When the (011) surface of TiFeSi [Amm2] (ending in Ti over Si) is calculated with r²SCAN, the surface energy is 2.76 J/m².
When a (0001) slab of trigonal BaSrFe4O8 (barium strontium iron oxide) [P-31m] (top layer a half-occupied layer of Sr, then 3 O) is calculated with r2SCAN+U, the surface energy is 0.93 J/m².
We ran r2SCAN+rVV10 on a (010) slab of orthorhombic K2NaInSb2 (potassium sodium indium antimonide) [Cmce] (top layer K, then Sb) and found that its surface energy is 0.22 J/m².
When the (210) surface of ZnGeN2 [P21/c] (ending in N over GeN (out of ZnGeN2), Zn (out of ZnGe), Ge (out of ZnGe), ZnN (out of ZnGeN2) and N) is calculated with r²SCAN, the surface energy is 1.47 J/m².
We ran r2SCAN+rVV10 on a (110) slab of orthorhombic ordered MgTe0.75S0.25 [Pmn21] (top layer Te, then Mg and Te) and found that its surface energy is 0.48 J/m².
We ran r²SCAN on a (103) slab of tetragonal HoNi2Ge2 (holmium nickel germanide) [I4/mmm] (top layer Ni, then Ge) and found that its surface energy is 1.22 J/m².
When a (10-1) slab of monoclinic YSc2In3Se6 (yttrium scandium indium selenide) [C2/m] (top layer 2 Se, then Se) is calculated with r2SCAN+rVV10, the surface energy is 0.48 J/m².
When the (001) surface of CsCeF5 [P21/c] (ending in CsF over Cs) is calculated with r²SCAN, the surface energy is 0.31 J/m².
When a (110) slab of tetragonal BaLa2PtO5 (barium lanthanum platinum oxide) [P4/mbm] (top layer a half-occupied layer of Ba2O2, then La) is calculated with r²SCAN, the surface energy is 1.24 J/m².
When a (10-10) slab of hexagonal intermetallic YMgCu2 [P63/mmc] (top layer a half-occupied layer of Mg, then YCu2) is calculated with r²SCAN, the surface energy is 1.26 J/m².
We ran r2SCAN+rVV10 on a (010) slab of monoclinic Mg2HgSe3 (magnesium mercury selenide) [Cc] (top layer MgHgSe2, then Mg2Se2) and found that its surface energy is 0.48 J/m².
When a (001) slab of inverse spinel Ga2NiO4 [P4122] (top layer a half-occupied layer of Ga, then NiGaO4) is calculated with r2SCAN+U, the surface energy is 1.66 J/m².